## GeLuNO₂ (#74)
PBEsol results
m_h* (harmonic average over directions): 0.684 m₀

## Ag₂MnSSe₃Si (#8)
PBEsol results
remark: doubtful
m_h* (harmonic average over directions): 0.802 m₀